Computed values

1. ZrCuZn (P-62m): r2SCAN reflectance (450 nm) 54 %, reflectance (550 nm) 60 %, reflectance (633 nm) 60 %, reflectance (650 nm) 59 %
2. Cd5MnBr12 (C2/m, No. 12): r²SCAN+U+rVV10 hole density of states mass 9.1 m_e, effective density of valence states at 300 K 6.9e+20 per cm³, distance to the next valence band of its spin 0.00 eV